Calculated properties

When LuAlSi (space group Cmcm, orthorhombic) is calculated with DFT (r2SCAN) (remark: not checked against measurements), the share of the projected density of states at the Fermi level (Lu s orbitals) is 1 %, the share of the projected density of states at the Fermi level (Lu p orbitals) is 1 %, the share of the projected density of states at the Fermi level (Lu d orbitals) is 48 %, the share of the projected density of states at the Fermi level (Al s orbitals) is 6 %, the share of the projected density of states at the Fermi level (Al p orbitals) is 11 % and the share of the projected density of states at the Fermi level (Al d orbitals) is 2 %.